Computed values

Cu3Ga (P63/mmc), (0001) surface, 4.3 Å film by PET-OMAD-S (machine-learned potential) => surface energy per unit area 1.29 J m-2
SnPbS$_{2}$ (P4/mmm, #123), (110) surface, t$_{film}$ = 11.8 Å by vdW-DF-cx (remark: doubtful: it includes the strain energy of another functional's geometry) => surface energy per unit area 0.32 J m-2
CuPt-ordered GaP$_{0.5}$As$_{0.5}$, (11$\bar{2}$0) surface, t$_{film}$ = 4.0 Å by GGA-PBE => surface energy per unit area 0.48 J m-2
La$_{3}$LuO$_{6}$ (Cm, #8), (010) surface, t$_{film}$ = 5.8 Å by GGA-PBE (remark: doubtful: it includes the strain energy of another functional's geometry) => surface energy per unit area 1.00 J m-2
wurtzite magnesium telluride (P6$_{3}$mc, #186), (11$\bar{2}$0) surface, t$_{film}$ = 11.4 Å by r²SCAN => surface energy per unit area 0.36 J m-2
hexagonal close-packed rhenium, (0001) surface, t$_{film}$ = 11.1 Å by SevenNet-l3i5 (machine-learned potential) => surface energy per unit area 2.33 J m-2
BiSbSe3 (Pnma), (100) surface, 5.8 Å film by PBEsol+D3(BJ) (remark: doubtful: it includes the strain energy of another functional's geometry) => surface energy per unit area 0.39 J m-2
MgSnS$_{2}$ (P4/mmm, #123), (110) surface, t$_{film}$ = 5.6 Å by LDA (remark: doubtful: it includes the strain energy of another functional's geometry) => surface energy per unit area 0.40 J m-2